Simulation summary

Sn$_{3}$Ge$_{3}$Si$_{4}$ in Imm2, +2.4% biaxial strain in the (100) plane by GFN1-xTB (tight binding) => energy relative to the unstrained cell 10.63 meV/atom, mean in-plane stress, positive in tension 2.615 GPa
GeSi$_{9}$ in Imm2, +4.5% shear strain between [100] and [001] by Tersoff (force field) => energy relative to the unstrained cell 8.875 meV/atom, shear stress 3.107 GPa
aluminium nitride, +1.5% biaxial strain in the (0001) plane by GGA-PBEsol => energy relative to the unstrained cell 6.335 meV/atom, mean in-plane stress, positive in tension 6.380 GPa
Mn$_{2}$CoNi in Pmmm, -1.5% biaxial strain in the (001) plane by PET-OMat-S (machine-learned potential) => energy relative to the unstrained cell 7.506 meV/atom, mean in-plane stress, positive in tension -7.958 GPa
W2S3Te in Imm2, -0.5% uniaxial strain along [100] by rev-vdW-DF2 => energy relative to the unstrained cell 0.324 meV/atom, uniaxial stress, positive in tension -1.012 GPa
Sc2InGaO6 in R3, -2.4% biaxial strain in the (0001) plane by GGA-PBEsol (remark: doubtful) => energy relative to the unstrained cell 15.29 meV/atom
TiPBr, atomically thin sheet, +3% uniaxial strain in its plane, at right angles to a shortest lattice vector, other dimensions held by PET-OMat-S (machine-learned potential) => energy relative to the unstrained cell 9.468 meV/atom, uniaxial stress, positive in tension 3.299 N/m
Ga$_{6}$PN$_{5}$ in P31m, +0.5% biaxial strain in the (0001) plane by GFN1-xTB (tight binding) => energy relative to the unstrained cell 0.453 meV/atom, mean in-plane stress, positive in tension 0.979 GPa